Simulation summary

r2SCAN+rVV10 predicts that RbSn₃₀MoSe₃₂ [P1] (remark: the magnetic order is undecided) has a largest atom-resolved magnetic moment of 1.95 Bohr magnetons, a saturation magnetization of 0.02 T and an energetic preference for ferromagnetism over the lowest-lying alternative ordering of 0.0 meV per magnetic atom.

r2SCAN gives CuNi₄₀IrTe₃₂ [Pm] a largest atom-resolved magnetic moment of 0.52 Bohr magnetons, a saturation magnetization of 0.00 T, a magnitude of the spin polarization at the Fermi level of 3 % and an energetic preference for ferromagnetism over the lowest-lying alternative ordering of -5 meV per magnetic atom.

r2SCAN gives cubic perovskite YRh₃B (remark: the magnetic order is undecided) a largest atom-resolved magnetic moment of 0.19 Bohr magnetons, a saturation magnetization of 0.09 T, a magnitude of the spin polarization at the Fermi level of 3 % and an energetic preference for ferromagnetism over the lowest-lying alternative ordering of 2 meV per magnetic atom.

r2SCAN predicts that CrCo2 [P63/mmc] has a largest atom-resolved magnetic moment of 1.63 Bohr magnetons, a saturation magnetization of 0.82 T and a magnitude of the spin polarization at the Fermi level of 28 %.

r2SCAN gives ScNi₃ [Pmc2₁] (remark: the magnetic order is undecided) a largest atom-resolved magnetic moment of 0.50 Bohr magnetons, a saturation magnetization of 0.14 T, a magnitude of the spin polarization at the Fermi level of 30 % and an energetic preference for ferromagnetism over the lowest-lying alternative ordering of 3 meV per magnetic atom.

r2SCANh predicts that CuZn26O27 [I4/mmm] (remark: the magnetic order is undecided) has a largest atom-resolved magnetic moment of 0.72 Bohr magnetons and a saturation magnetization of 0.02 T.

r2SCAN gives TiNi12Zn3 [Im-3m] a largest atom-resolved magnetic moment of 0.43 Bohr magnetons, a saturation magnetization of 0.28 T and a magnitude of the spin polarization at the Fermi level of 54 %.

r2SCAN gives Co₁₀Sb₃ [P6₃/mmc] a largest atom-resolved magnetic moment of 1.92 Bohr magnetons, a saturation magnetization of 1.05 T, a magnitude of the spin polarization at the Fermi level of 61 % and an energetic preference for ferromagnetism over the lowest-lying alternative ordering of 51 meV per magnetic atom.